Calculated properties

When an Si2=N• dangling bond near the Si3N4/polar GaN interfaces (2.7 Å into the amorphous Si3N4 from interface 1, the Ga face, (0001), of GaN against Si3N4, total charge 0, reaction: N• + H2 → N-H + H) is calculated with LC-ωPBE (remark: one path at one site in one model; the bonds that change differ from those named; the released atom ends up bonded, not free; not checked against measurements), the initial-state energy relative to the isolated neutral dangling bond and gas-phase H2 is 0.97 eV, the apparent reaction barrier measured from the isolated neutral dangling bond and gaseous H2 is 1.69 eV, the final-state energy on the reaction path, measured from the unreacted neutral dangling bond and isolated H2 is -0.66 eV and the reaction energy referenced to isolated reactants, with the products fully separated is -0.36 eV.
We ran HISS on a Ge dangling bond (backed by three Ge) near the interface of HfO2 on Ge(001) (0.7 Å into the Ge from interface 2, the lower (001) face of Ge against HfO2, total charge 0, reaction: Ge• + H2 → Ge-H + H) (remark: one path at one site in one model; the released atom ends up bonded, not free; an end point may not be fully relaxed; may include a change elsewhere in the stack; the path dips below its start; not checked against measurements) and found that its initial-state energy relative to the isolated neutral dangling bond and gas-phase H2 is 0.39 eV.
We ran DFT (r2SCAN) on a near-interface Si dangling-bond defect backed by one N and two C at nitrided SiO2 on 4H-SiC(11-20) (0.6 Å into the 4H-SiC from interface 2, total charge 0, reaction: Si• + H2 → Si-H + H) (remark: one path at one site in one model; the same calculation in HSE06 missed its lab check) and found that its initial-state energy relative to the isolated neutral dangling bond and gas-phase H2 is 0.38 eV and its reaction energy referenced to isolated reactants, with the products fully separated is 0.73 eV.
When a Si dangling bond (backed by three Si, a model of the Pb1 centre) near the interface of SiO2 on Si(001) (model 2) (1.1 Å into the Si from interface 2, total charge 0, reaction: Si• + H2 → Si-H + H) is calculated with DFT (r2SCAN) (remark: one path at one site in one model; the released atom ends up bonded, not free; the same calculation in HSE06 missed its lab check), the initial-state energy relative to the isolated neutral dangling bond and gas-phase H2 is 0.16 eV, the apparent reaction barrier measured from the isolated neutral dangling bond and gaseous H2 is 1.14 eV, the final-state energy on the reaction path, measured from the unreacted neutral dangling bond and isolated H2 is 0.53 eV and the reaction energy referenced to isolated reactants, with the products fully separated is 1.35 eV.
We ran DFT (r2SCAN) on a Si dangling bond backed by two Si and one Ge near the interface of the HfO2/SiO2 stack on Si0.5Ge0.5(001) strained to Si (0.6 Å into the Si0.5Ge0.5 from interface 4, the lower (001) face of Si0.5Ge0.5 against SiO2, total charge 0, reaction: Si• + H2 → Si-H + H) (remark: one path at one site in one model; the released atom ends up bonded, not free; the same calculation in HSE06 missed its lab check) and found that its initial-state energy relative to the isolated neutral dangling bond and gas-phase H2 is 0.28 eV, its apparent reaction barrier measured from the isolated neutral dangling bond and gaseous H2 is 1.28 eV and its reaction energy referenced to isolated reactants, with the products fully separated is 1.35 eV.
When a near-interface Ge dangling bond with two Si and one Ge back-bonds at SiO2 on strain-relaxed Si0.5Ge0.5(001) (0.5 Å into the Si0.5Ge0.5 from interface 2, total charge 0, reaction: Ge• + H2 → Ge-H + H) is calculated with DFT (r2SCAN) (remark: one path at one site in one model; the released atom ends up bonded, not free; the same calculation in HSE06 missed its lab check), the initial-state energy relative to the isolated neutral dangling bond and gas-phase H2 is -0.02 eV and the reaction energy referenced to isolated reactants, with the products fully separated is 1.48 eV.
When Si dangling bond back-bonded to two Si and one O near the HfSiO4/Si(001) interface (0.6 Å into the Si from interface 2, the lower (001) face of Si against HfSiO4, total charge 0, reaction: Si• + H2 → Si-H + H) is calculated with DFT (r2SCAN) (remark: one path at one site in one model; the released atom ends up bonded, not free; the same calculation in HSE06 missed its lab check), the initial-state energy relative to the isolated neutral dangling bond and gas-phase H2 is 0.10 eV, the apparent reaction barrier measured from the isolated neutral dangling bond and gaseous H2 is 0.84 eV, the final-state energy on the reaction path, measured from the unreacted neutral dangling bond and isolated H2 is -0.26 eV and the reaction energy referenced to isolated reactants, with the products fully separated is 1.16 eV.
When a Ge dangling bond (backed by three Ge) near the interface of SiO2 on Ge(001) (1.1 Å into the Ge from interface 2, total charge 0, reaction: Ge• + H2 → Ge-H + H) is calculated with hybrid DFT (HSE06) (remark: one path at one site in one model; not checked against measurements), the initial-state energy relative to the isolated neutral dangling bond and gas-phase H2 is -0.03 eV, the apparent reaction barrier measured from the isolated neutral dangling bond and gaseous H2 is 1.47 eV, the final-state energy on the reaction path, measured from the unreacted neutral dangling bond and isolated H2 is 1.43 eV and the reaction energy referenced to isolated reactants, with the products fully separated is 1.44 eV.
We ran r²SCAN+rVV10 on the •Ga≡N3 defect near the SiO2/GaN(1-100) interface (0.7 Å into the GaN from interface 1, total charge 0, reaction: Ga• + H2 → Ga-H + H) (remark: one path at one site in one model; not checked against measurements) and found that its initial-state energy relative to the isolated neutral dangling bond and gas-phase H2 is 0.29 eV and its reaction energy referenced to isolated reactants, with the products fully separated is 1.27 eV.
We ran hybrid DFT (HSE06) on a Si dangling bond (backed by three Si, a centre of the Pb family) near the interface of Si4O5N2 on Si(001) (0.9 Å into the Si from interface 1, total charge 0, reaction: Si• + H2 → Si-H + H) (remark: one path at one site in one model; the released atom ends up bonded, not free; the reactants have a lower arrangement; this method missed its lab check) and found that its initial-state energy relative to the isolated neutral dangling bond and gas-phase H2 is 0.74 eV.
We ran hybrid DFT (HSE06) on a near-interface Si dangling bond with three O back-bonds at SiO2/Si-strained Si0.75Ge0.25(110) (4.3 Å into the amorphous SiO2 from interface 2, total charge 0, reaction: Si• + H2 → Si-H + H) (remark: one path at one site in one model; the reactants have a lower arrangement; this method missed its lab check) and found that its initial-state energy relative to the isolated neutral dangling bond and gas-phase H2 is 0.38 eV.
When an undercoordinated Ge site (one dangling bond, three bonds to Ge) near the interface of a nitrided GeO2 film with its Ge(001) substrate (0.9 Å into the Ge from interface 1, total charge 0, reaction: Ge• + H2 → Ge-H + H) is calculated with r²SCAN+rVV10 (remark: one path at one site in one model; the released atom ends up bonded, not free; an end point may not be fully relaxed; not checked against measurements), the initial-state energy relative to the isolated neutral dangling bond and gas-phase H2 is 0.15 eV and the reaction energy referenced to isolated reactants, with the products fully separated is 1.60 eV.
When a threefold-coordinated N with a dangling bond (bonded to two Ga and one Al) near SiO2/Al0.25Ga0.75N interfaces on polar Al0.25Ga0.75N faces (0.8 Å into the Al0.25Ga0.75N from interface 2, the N face, (000-1), of Al0.25Ga0.75N against SiO2, total charge 0, reaction: N• + H2 → N-H + H) is calculated with LC-ωPBE (remark: one path at one site in one model; the start is hardly a minimum; the reactants have a lower arrangement; not checked against measurements), the initial-state energy relative to the isolated neutral dangling bond and gas-phase H2 is 0.64 eV.